We ran HISS on a Si dangling bond (backed by three C) near the interface of nitrided SiO2 on the polar faces of 4H-SiC (0.7 Å into the 4H-SiC from interface 1, the Si face, (0001), of 4H-SiC against nitrided SiO2, total charge 0, reaction: Si• + H2O → Si-OH + H) (remark: one path at one site in one model; the bonds that change differ from those named; not checked against measurements) and found that its forward reaction barrier is 1.08 eV, its backward barrier is 1.11 eV and its energy change of the reaction (products minus reactants) is -0.03 eV. We ran r²SCAN on a Si dangling bond (backed by three Si, a centre of the Pb family) near the interface of SiO2/Si(110) (0.9 Å into the Si from interface 1, total charge 0, reaction: Si• + H2 → Si-H + H) (remark: one path at one site in one model; the released atom ends up bonded, not free; the same calculation in HSE06 missed its lab check) and found that its forward reaction barrier is 0.98 eV, its backward barrier is 0.88 eV and its energy change of the reaction (products minus reactants) is 0.10 eV.